Calculated properties

Calculations on hcp In (P6₃/mmc) with r²SCAN yield a real part of the dielectric constant at a wavelength of 633 nm of -44 and an Im(ε) at 633 nm of 11.
With r²SCAN, we obtain for ScHfTi₂As₂ (I4mm) a G of 79.3 GPa, a tensile modulus of 198 GPa, a transverse contraction ratio of 0.25, a mass per unit volume of 7.41 g/cm^3, a K of 131 GPa and a universal anisotropy index (5G_V/G_R + K_V/K_R − 6) of 0.64.
Calculations on RbLiSrCl₄ (P2₁/m) with r²SCAN+rVV10 yield a conduction-band density-of-states effective mass of 0.45 mₑ, an effective DOS N_c (T = 300 K) of 7.5e+18 cm⁻³, a splitting between the lowest and second-lowest conduction bands of 0.87 eV, a m_h* of 1.6 mₑ, a density of states effective mass of holes of 4.0 mₑ and an effective valence band density of states (300 K) of 2e+20 cm⁻³.
With r²SCAN+U, we obtain for thortveitite-type Mn₂V₂O₇ an effective valence band density of states (300 K) of 1.3e+20 cm⁻³, an energy separation to the next valence band of the same spin of 0.19 eV and an energy separation between the spin-up and spin-down valence-band maxima of 1.80 eV.
With r²SCAN+rVV10, we obtain for Ti₂Te₃ (R3̄) a D(E_F) of 0.49 per eV per atom.
Calculations on NbFeRuSn (F4̄3m) with r²SCAN yield a minimum iron–tin bond distance d_min of 2.73 angstrom, a minimum niobium–iron bond distance d_min of 2.73 angstrom and a minimum niobium–ruthenium bond distance d_min of 2.73 angstrom.
With r²SCAN, we obtain for recoil-free γ-ray resonance absorption by tin-119 in K₂In₂SnO₆ (C2/m) a Sn Mössbauer shift δ (w.r.t. CaSnO₃ or SnO₂) of 0.29 mm/s, a Sn quadrupole splitting of -0.54 mm/s, a zz component of the Sn electric-field-gradient tensor in its principal axis system of 6.51 ×10²¹ V/m² and an asymmetry parameter of the electric field gradient at Sn of 0.17.
Calculations on CaMn₃Ge₂ (P6₃/mmc) with r²SCAN yield an average QTAIM atomic volume of Ca of 14.6 Å3, an average QTAIM atomic volume of Mn of 14.7 Å3 and an average QTAIM atomic volume of Ge of 26.5 Å3.
Calculations on Sr3Ag4Al2 (C2/m) with r²SCAN (remark: metallic, and in good metals electrons carry most of the heat) yield a bulk-to-shear modulus ratio of 2.50, a longitudinal wave velocity of 3.45 km/s, a shear wave velocity of 1.76 km/s, a Debye velocity of 1.97 km/s, a θ_D of 198 K and a minimum lattice thermal conductivity of 0.44 W/(m K).
With r²SCAN, we obtain for Ca₅LaIn₆ (Cmmm) a spectral width of the hyperbolic regime of 0.00 eV and a mean imaginary part of the interband dielectric function from 800 to 2500 nm of 27.
Calculations on Hf₂SiAs₃ (P4̄m2) with r²SCAN yield a zz component of the Hf electric-field-gradient tensor in its principal axis system of -3.72 ×10²¹ V/m², an asymmetry parameter of the electric field gradient at Hf of 0.55, a magnitude of C_Q(Hf) of 303 MHz, a max. NQR freq. (Hf) of 62.9 MHz, a zz component of the Si electric-field-gradient tensor in its principal axis system of -8.01 ×10²¹ V/m² and an asymmetry parameter of the electric field gradient at Si of 0.00.
Calculations on CaCuAsO4 (Imma) with r²SCAN yield an E above hull of 87 meV/atom, an atomisation energy per atom of 4.70 eV per atom and a mass per unit volume of 4.50 g/cm^3.
With r²SCAN, we obtain for La6AgSi2 (Immm) a free-carrier plasma frequency of 1.45 eV, a root-mean-square Fermi velocity of 1.60 ×10⁵ m/s, a ρ·λ of 40.7 ×10⁻¹⁶ Ω m², a lowest plasma frequency ω_p of 1.28 eV, a largest principal plasma frequency of 1.64 eV and a ρ × λ (best axis) of 32.9 ×10⁻¹⁶ Ω m².
With r²SCAN+rVV10, we obtain for CsCdAlSb₂ (Cmme) an average QTAIM atomic volume of Cs of 41.2 Å3, an average QTAIM atomic volume of Cd of 28.0 Å3, an average QTAIM atomic volume of Al of 10.9 Å3 and an average QTAIM atomic volume of Sb of 48.7 Å3.
Calculations on BaCa₂Ag₃ (P4/mmm) with r²SCAN yield a reflection dip wavelength λ_dip of 620 nm and a reflectance at the dip of 46 %.
With r²SCAN, we obtain for InGa (Pmmm) a minimum indium–gallium bond distance d_min of 3.11 angstrom.
Calculations on TeSe (P2₁2₁2₁) with r²SCAN+rVV10 yield an elastic constant C11 of 23.4 GPa, an elastic constant C12 of 2.9 GPa, an elastic constant C13 of 6.8 GPa, an elastic constant C22 of 13.3 GPa, an elastic constant C23 of 9.7 GPa and an elastic constant C33 of 21.4 GPa.
With r²SCAN+rVV10, we obtain for Cs3Tm11Te18 (C2/m) an energy separation ΔE to the next valence band of 0.00 eV.
With r²SCAN+rVV10, we obtain for ZnPaBr₆ (C2/m) a net magnetization of 0.12 μB/atom.
With r²SCAN, we obtain for RhPt₄Cu₄ (I4/mmm) a mean imaginary part of the interband dielectric function from 800 to 2500 nm of 69.
With r²SCAN, we obtain for Fe₂MnGe (P4/mmm) an average volume per atom of 12.3 Å³/atom.
Calculations on Pb5S2Br6 (C2/m) with HSE06 yield a calculated band-gap energy of 2.43 eV.
Calculations on C12H10N2O3 (P-1) with r²SCAN+rVV10 shifted to the HSE06 gap yield a photon energy hν at the 1 per micron onset of direct absorption of 2.92 eV, a calculated onset energy in excess of the band gap E_g of 0.00 eV, a photon energy hν at the 10 per micron onset of direct absorption of 3.53 eV, an α_dir(589 nm) of 0.00 per μm and a theoretical maximum power conversion efficiency of a 0.5 μm thick solar cell from direct absorption of 5.4 %.
Calculations on Hf₅TaFe₄ (P4/mmm) with r²SCAN yield an average QTAIM atomic volume of Hf of 14.4 Å3, an average QTAIM atomic volume of Ta of 23.2 Å3 and an average QTAIM atomic volume of Fe of 17.2 Å3.